Calculated properties

When Ti2Ir3In2 [R-3m] is calculated with PBEsol+SOC, the temperature coefficient of resistance (TCR) at 300 K is 0.36 % per K, the 77 K resistivity is 3.9 μΩ cm, the ρ_wire (8 nm, 300 K, best of three axes) is 43 μΩ cm, the 300 K current-weighted mean free path of conduction electrons is 10 nm, the Drude lifetime τ_D at T = 300 K is 19 fs and the Wiedemann–Franz estimate of κ_e at T = 300 K is 30 W/mK.
We ran PBEsol+SOC on WAl12 [Im-3] and found that its temperature coefficient of resistance (TCR) at 300 K is 0.40 % per K, its 77 K resistivity is 2.6 μΩ cm, its ρ_wire (8 nm, 300 K, best of three axes) is 56 μΩ cm, its 300 K current-weighted mean free path of conduction electrons is 10 nm, its Drude lifetime τ_D at T = 300 K is 15 fs and its Wiedemann–Franz estimate of κ_e at T = 300 K is 28 W/mK.
When ordered Zr0.75Ti0.25N [R-3m] is calculated with DFT-r2SCAN, the temperature coefficient of resistance (TCR) at 300 K is 0.42 % per K, the 77 K resistivity is 2.0 μΩ cm, the ρ_wire (8 nm, 300 K, best of three axes) is 31 μΩ cm, the 300 K current-weighted mean free path of conduction electrons is 4.0 nm, the Drude lifetime τ_D at T = 300 K is 4.7 fs and the Wiedemann–Franz estimate of κ_e at T = 300 K is 34 W/mK.
We ran DFT-r2SCAN on TaGe [P213] and found that its temperature coefficient of resistance (TCR) at 300 K is 0.36 % per K, its 77 K resistivity is 3.3 μΩ cm, its ρ_wire (8 nm, 300 K, best of three axes) is 43 μΩ cm, its 300 K current-weighted mean free path of conduction electrons is 8.4 nm, its Drude lifetime τ_D at T = 300 K is 13 fs and its Wiedemann–Franz estimate of κ_e at T = 300 K is 36 W/mK.
When LaIr2Si2 [P4/nmm] is calculated with PBEsol+SOC, the temperature coefficient of resistance (TCR) at 300 K is 0.37 % per K, the 77 K resistivity is 7.5 μΩ cm, the ρ_wire (8 nm, 300 K, best of three axes) is 42 μΩ cm, the 300 K current-weighted mean free path of conduction electrons is 3.9 nm, the Drude lifetime τ_D at T = 300 K is 8.3 fs and the Wiedemann–Franz estimate of κ_e at T = 300 K is 17 W/mK.
When yuanjiangite (AuSn) is calculated with DFT-r2SCAN, the temperature coefficient of resistance (TCR) at 300 K is 0.34 % per K, the 77 K resistivity is 2.7 μΩ cm, the ρ_wire (8 nm, 300 K, best of three axes) is 25 μΩ cm, the 300 K current-weighted mean free path of conduction electrons is 9.7 nm, the Drude lifetime τ_D at T = 300 K is 7.4 fs and the Wiedemann–Franz estimate of κ_e at T = 300 K is 61 W/mK.
We ran DFT-r2SCAN on monoclinic cobalt monogermanide and found that its temperature coefficient of resistance (TCR) at 300 K is 0.37 % per K, its 77 K resistivity is 2.2 μΩ cm, its ρ_wire (8 nm, 300 K, best of three axes) is 9.4 μΩ cm, its 300 K current-weighted mean free path of conduction electrons is 8.0 nm, its Drude lifetime τ_D at T = 300 K is 17 fs and its Wiedemann–Franz estimate of κ_e at T = 300 K is 49 W/mK.
We ran DFT-r2SCAN on Pd4Se [P-421c] and found that its temperature coefficient of resistance (TCR) at 300 K is 0.35 % per K, its 77 K resistivity is 10 μΩ cm, its ρ_wire (8 nm, 300 K, best of three axes) is 70 μΩ cm, its 300 K current-weighted mean free path of conduction electrons is 4.7 nm, its Drude lifetime τ_D at T = 300 K is 13 fs and its Wiedemann–Franz estimate of κ_e at T = 300 K is 14 W/mK.
We ran PBEsol+SOC on L12 MgPt3 and found that its temperature coefficient of resistance (TCR) at 300 K is 0.35 % per K, its 77 K resistivity is 3.5 μΩ cm, its ρ_wire (8 nm, 300 K, best of three axes) is 28 μΩ cm, its 300 K current-weighted mean free path of conduction electrons is 4.8 nm, its Drude lifetime τ_D at T = 300 K is 8.5 fs and its Wiedemann–Franz estimate of κ_e at T = 300 K is 39 W/mK.
We ran DFT-r2SCAN on Np [Pnma] and found that its temperature coefficient of resistance (TCR) at 300 K is 0.35 % per K, its 77 K resistivity is 15 μΩ cm, its ρ_wire (8 nm, 300 K, best of three axes) is 87 μΩ cm, its 300 K current-weighted mean free path of conduction electrons is 1.8 nm, its Drude lifetime τ_D at T = 300 K is 9.5 fs and its Wiedemann–Franz estimate of κ_e at T = 300 K is 9.0 W/mK.
We ran PBEsol+SOC on Y2IrAl4Ge2 [I4/mmm] and found that its temperature coefficient of resistance (TCR) at 300 K is 0.37 % per K, its 77 K resistivity is 3.6 μΩ cm, its ρ_wire (8 nm, 300 K, best of three axes) is 37 μΩ cm, its 300 K current-weighted mean free path of conduction electrons is 14 nm, its Drude lifetime τ_D at T = 300 K is 23 fs and its Wiedemann–Franz estimate of κ_e at T = 300 K is 29 W/mK.
We ran PBEsol+SOC on LaPtGa6 [P4/mmm] and found that its temperature coefficient of resistance (TCR) at 300 K is 0.35 % per K, its 77 K resistivity is 4.8 μΩ cm, its ρ_wire (8 nm, 300 K, best of three axes) is 38 μΩ cm, its 300 K current-weighted mean free path of conduction electrons is 7.8 nm, its Drude lifetime τ_D at T = 300 K is 10 fs and its Wiedemann–Franz estimate of κ_e at T = 300 K is 29 W/mK.
We ran DFT-r2SCAN on ErNiGa [Pnma] and found that its temperature coefficient of resistance (TCR) at 300 K is 0.35 % per K, its 77 K resistivity is 8.5 μΩ cm, its ρ_wire (8 nm, 300 K, best of three axes) is 46 μΩ cm, its 300 K current-weighted mean free path of conduction electrons is 4.0 nm, its Drude lifetime τ_D at T = 300 K is 8.4 fs and its Wiedemann–Franz estimate of κ_e at T = 300 K is 17 W/mK.
We ran DFT-PBEsol on Nb7As4 [C2/m] and found that its temperature coefficient of resistance (TCR) at 300 K is 0.36 % per K, its 77 K resistivity is 16 μΩ cm, its ρ_wire (8 nm, 300 K, best of three axes) is 120 μΩ cm, its 300 K current-weighted mean free path of conduction electrons is 2.2 nm, its Drude lifetime τ_D at T = 300 K is 7.2 fs and its Wiedemann–Franz estimate of κ_e at T = 300 K is 6.8 W/mK.
We ran DFT-r2SCAN on VGaAl2 [I4/mmm] and found that its temperature coefficient of resistance (TCR) at 300 K is 0.42 % per K, its 77 K resistivity is 1.4 μΩ cm, its ρ_wire (8 nm, 300 K, best of three axes) is 90 μΩ cm, its 300 K current-weighted mean free path of conduction electrons is 48 nm, its Drude lifetime τ_D at T = 300 K is 100 fs and its Wiedemann–Franz estimate of κ_e at T = 300 K is 38 W/mK.
When CaRu2Ge2 [I4/mmm] is calculated with DFT-r2SCAN, the temperature coefficient of resistance (TCR) at 300 K is 0.36 % per K, the 77 K resistivity is 4.2 μΩ cm, the ρ_wire (8 nm, 300 K, best of three axes) is 41 μΩ cm, the 300 K current-weighted mean free path of conduction electrons is 9.9 nm, the Drude lifetime τ_D at T = 300 K is 21 fs and the Wiedemann–Franz estimate of κ_e at T = 300 K is 28 W/mK.